Relaxed structures from a DFT study of these cases:
- a Ga vacancy with added 2 H near the interface of Al2O3 on As-terminated In0.5Ga0.5As(001)
- a Ga vacancy near the interface of Al2O3 on As-terminated In0.5Ga0.5As(001)

They can include metastable forms and reference structures, such as a clean host or a free molecule. Learned potentials proposed many of the starting structures, and made any amorphous part.

A periodic cell (Al58As56Ga23H6In24O81, charge -1), relaxed in HSE06:
248
Lattice="11.849 0 0 0 11.7451 0 -0.5169 -0.4714 31.2563" pbc="T T T"
As 0.944 0.748 0.222
As 7.953 2.082 0.226
As 4.16 4.715 0.189
As 8.13 7.75 0.262
As 10.672 4.84 0.385
H 5.263 5.744 0.376
As 0.677 6.511 0.479
As 3.474 9.352 0.635
As 9.612 9.697 0.637
In -0.026 2.768 1.562
In 5.8 8.729 1.557
Ga 2.671 11.482 1.601
Ga 8.538 0.012 1.738
In 5.733 2.946 1.68
Ga 2.64 5.729 1.88
Ga 9.022 5.937 1.85
In 11.706 8.615 1.878
As 4.131 1.312 3.01
As 10.106 1.392 3.095
As 7.402 4.416 3.101
As 4.206 7.192 3.168
As 7.268 10.182 3.195
As 1.435 4.136 3.281
As 1.409 10.139 3.291
As 10.159 7.285 3.502
Ga 8.714 2.833 4.577
In 5.681 11.67 4.643
Ga 2.872 2.749 4.669
In 5.733 5.721 4.688
Ga 2.827 8.645 4.668
In 11.607 11.627 4.663
In 11.741 5.652 4.78
Ga 8.67 8.755 4.76
As 1.435 1.321 6.099
As 7.344 1.368 6.076
As 7.301 7.233 6.148
As 4.156 10.15 6.129
As 4.197 4.214 6.169
As 10.052 4.231 6.155
As 1.469 7.197 6.164
As 10.059 10.188 6.192
Ga 8.691 -0.084 7.612
In 11.707 2.788 7.612
Ga 2.815 5.725 7.616
Ga 8.688 5.753 7.598
In 11.678 8.664 7.619
Ga 2.791 11.621 7.583
In 5.797 2.777 7.659
In 5.74 8.697 7.652
As 1.414 10.192 9.042
As 4.181 1.287 9.08
As 10.09 1.337 9.072
As 1.464 4.249 9.074
As 7.351 4.304 9.101
As 4.179 7.173 9.083
As 10.055 7.202 9.078
As 7.354 10.178 9.089
Ga 2.822 8.732 10.448
Ga 8.741 2.821 10.53
In 11.645 5.674 10.504
In -0.171 -0.117 10.572
In 5.783 -0.131 10.615
Ga 2.929 2.845 10.567
In 5.669 5.641 10.642
Ga 8.688 8.689 10.581
As 1.247 7.405 11.808
As 1.434 1.404 11.972
As 7.365 1.425 12.036
As 7.273 7.216 12.012
As 4.206 10.063 12.004
As 10.077 10.177 12.047
As 10.105 4.224 12.058
As 3.991 4.364 12.151
H 2.176 6.562 12.645
Ga 2.796 -0.15 13.319
Ga 8.64 5.714 13.408
Ga 8.735 -0.029 13.488
In 5.711 2.909 13.46
In -0.145 2.762 13.579
In -0.202 8.712 13.563
In 5.651 8.532 13.662
As 4.156 1.255 14.805
H 2.182 4.925 14.773
As 3.799 7 14.811
As 9.986 7.121 14.881
As 1.468 10.244 14.861
As 7.389 10.211 14.857
As 7.274 4.417 15.036
As 10.132 1.328 15.137
As 1.209 3.996 15.485
In 5.655 -0.227 16.336
Ga 2.945 8.795 16.254
Ga 8.768 8.761 16.312
Ga 8.668 2.926 16.418
In 5.419 5.783 16.466
In -0.083 -0.247 16.622
Ga 2.817 2.356 16.564
In 11.471 5.821 16.6
As 0.764 8.004 17.513
As 6.568 7.965 17.522
H 8.446 0.328 17.717
As 7.328 1.355 17.74
As 4.578 3.516 17.802
As 2.14 0.415 17.878
As 10.629 9.459 17.912
As 4.716 9.626 17.9
As 9.947 4.491 18.283
H 1.043 7.702 18.974
Al 2.999 3.965 19.45
O 9.593 -0.238 19.756
O 1.396 4.667 19.766
Al -0.177 3.746 19.872
O 6.874 5.899 19.851
Al 6.911 7.838 19.912
O -0.005 1.957 19.971
Al 8.626 5.708 19.99
Al 1.568 1.042 20.119
Al 7.468 1.737 20.161
O 6.943 9.6 20.218
O 4.498 0.376 20.335
O 8.772 7.48 20.414
Al 10.396 1.05 20.506
O 9.128 2.33 20.532
Al 8.316 10.671 20.52
O 3.811 5.173 20.578
Al 5.59 10.81 20.558
Al 4.512 2.001 20.719
O 2.73 2.514 20.694
O 6.126 2.802 20.708
O 7.1 0.166 20.909
Al 5.468 5.749 20.889
Al 2.122 5.845 21.053
O 5.441 7.511 21.099
O 1.111 -0.105 21.337
O 2.62 7.525 21.416
O 11.149 3.852 21.605
O 8.745 4.954 21.619
O 0.383 6.383 21.616
Al 9.826 8.253 21.668
O -0.321 8.884 21.863
O 9.128 9.884 21.886
Al 9.334 3.317 22.023
Al 4.134 8.324 22.006
O 4.716 10.041 21.996
O 10.487 0.744 22.29
O 6.243 5.127 22.418
Al 1.071 7.847 22.399
Al 0.629 10.393 22.391
O 4.431 2.666 22.486
Al 6.19 3.323 22.458
O 1.991 4.764 22.507
Al 0.194 4.976 22.638
O 7.802 2.551 22.665
Al 2.716 3.185 22.681
Al 7.926 5.892 22.924
O 9.263 7.171 22.994
O 1.913 9.393 23.045
Al 9.727 10.867 23.221
Al 11.423 1.85 23.323
O 1.245 2.435 23.291
Al 4.789 10.982 23.557
O 10.107 2.996 23.68
O 4.096 7.726 23.716
O 5.89 0.746 23.761
O 11.392 10.727 23.836
O 8.46 0.022 24.022
Al 7.467 1.484 24.026
O 3.536 0.518 24.104
O 1.235 7.288 24.096
O 6.121 3.151 24.317
O 11.445 5.167 24.323
O 7.08 7.035 24.252
Al 4.633 1.947 24.422
O 8.321 4.855 24.389
O 6.117 10 24.356
O 9.032 9.434 24.528
O 3.227 3.293 24.598
Al 8.796 7.714 24.63
Al 2.576 8.565 24.558
Al 5.38 7.18 24.781
O 3.757 9.973 24.84
Al 9.961 4.286 24.897
Al 7.694 10.442 24.946
O -0.006 1.401 24.994
Al 6.674 4.644 25.088
Al 1.546 2.397 25.182
O 5.1 5.476 25.256
Al 0.823 6.071 25.326
Al -0.123 -0.274 25.4
Al 3.022 -0.291 25.657
O 7.899 1.67 25.813
Al 3.591 4.605 25.793
O 2.484 5.904 25.943
O 1.358 10.745 25.938
O 9.576 6.982 25.961
Al 5.305 9.845 25.976
O 1.003 3.693 26.218
O 2.463 1.306 26.268
O 4.938 1.979 26.253
O 5.317 8.089 26.31
O 2.229 8.439 26.315
O 9.864 3.454 26.45
O 10.337 0.061 26.488
Al 9.521 1.672 26.609
O 7.094 10.248 26.582
Al 6.551 2.348 26.746
O 6.818 4.11 26.739
O 0.305 6.703 26.909
O 4.412 11.111 26.865
Al 10.597 7.55 27.239
O 11.15 9.25 27.265
Al 1.143 9.556 27.339
O 3.507 3.854 27.442
Al 3.502 2.034 27.522
Al 2.154 6.985 27.469
Al 1.122 3.66 27.957
Al 5.209 7.619 28.044
Al 10.631 10.826 27.985
O 3.838 6.529 28.249
Al 7.686 10.022 28.242
Al 9.698 3.712 28.305
Al 6.762 4.852 28.336
O 9.377 1.939 28.376
O 6.899 2.027 28.409
O 6.592 6.585 28.423
O 8.398 8.471 28.375
O 0.47 11.122 28.377
O 1.856 2.128 28.601
Al 4.753 11.221 28.627
O 11.365 4.105 28.659
O 1.692 5.288 28.694
O 1.786 8.449 28.653
O 9.046 11.119 28.697
O 8.467 4.917 28.751
O 10.344 6.759 28.826
O 4.71 9.16 28.774
O 4.456 1.339 28.888
Al 3.622 4.889 28.964
O 6.547 11.177 28.997
Al 8.443 6.867 29.095
Al 7.994 0.809 29.193
O 5.431 4.099 29.198
O 2.985 11.039 29.176
Al 1.56 0.459 29.342
Al -0.08 5.73 29.33
Al 3.069 9.278 29.58
Al 5.673 2.357 29.684
H 9.513 9.431 30.463
